{"formula": "wurtzite magnesium telluride", "xc": "r2SCAN", "conduction-band effective mass [mₑ]": 0.19}
{"formula": "SnPt3S8", "sg": "C2/m", "xc": "rev-vdW-DF2", "conduction-band effective mass [mₑ]": 0.38}